{"compound": "Cu substituting for Mo at the coincidence interface of tetragonal MoSi2(110) with bcc Ta(110)", "system": "Γ = 1/1.06 atoms/nm², 3:7 interface supercell, twisted by 24.7°, Ta lattice strained 1.4% and -3.1%", "method": "DFT-PBEsol", "remark": "not checked against measurements; an idealized interface, with no sites tried inside the Ta", "segregation energy at the most stable site, relative to a substitutional site in bulk MoSi2 (negative = favorable segregation) [eV]": -1.55}
{"compound": "substitutional Al on Mo sites at the (103)[010] symmetric tilt grain boundary of C11b-MoSi2", "system": "solute on the most highly compressed Mo site, 0.99 nm² of boundary per solute atom", "method": "DFT-r2SCAN", "remark": "not checked against measurements", "E_seg vs. substitutional solute in bulk MoSi2 (E_seg < 0: segregation favored) [eV]": 0.60}
{"compound": "Co substituting for Mo at the coincidence interface of tetragonal MoSi2(110) with Ti-terminated TiN(111)", "system": "substituting on the most compressed Mo site, one solute atom per 0.71 nm², matched at 4:9 surface cells, rotated by 0.1°, TiN strained by 0.9% and 0.6%", "method": "DFT-r2SCAN", "remark": "not checked against measurements; an idealized interface, with no sites tried inside the TiN", "E_seg vs. substitutional solute in bulk MoSi2 (E_seg < 0: segregation favored) [eV]": -0.10}
{"compound": "carbon on Si sites in the tetragonal MoSi2(110) / N-terminated WC-type TaN(0001) coincidence interface", "system": "areal solute density 1/0.71 nm⁻², commensurate 4:9 surface cells, θ = 0.1°, ε(TaN) = 2.8%, 2.5%", "method": "DFT-PBEsol", "remark": "not checked against measurements; an idealized interface, with no sites tried inside the TaN", "segregation energy at the most stable site, relative to a substitutional site in bulk MoSi2 (negative = favorable segregation) [eV]": -1.74}
{"compound": "P substituted for Mo at the coincidence interface of tetragonal MoSi2(110) and the Ru(0001) surface", "system": "Γ = 1/1.24 atoms/nm², 7:19 interface supercell, twisted by 4.2°, Ru lattice strained 1.6% and 1.3%", "method": "DFT-PBEsol", "remark": "not checked against measurements; an idealized interface, with no sites tried inside the Ru", "segregation energy at the most stable site, relative to a substitutional site in bulk MoSi2 (negative = favorable segregation) [eV]": -3.32}
{"compound": "S substituting for Si at the coincidence interface of tetragonal MoSi2(110) with N-terminated wurtzite AlN(000-1)", "system": "one solute atom per 0.71 nm², matched at 4:9 surface cells, rotated by 0.1°, AlN strained by -2.8% and -3.1%", "method": "DFT-PBEsol", "remark": "not checked against measurements; an idealized interface, with no sites tried inside the AlN", "segregation energy at the most stable site, relative to a substitutional site in bulk MoSi2 (negative = favorable segregation) [eV]": -1.05}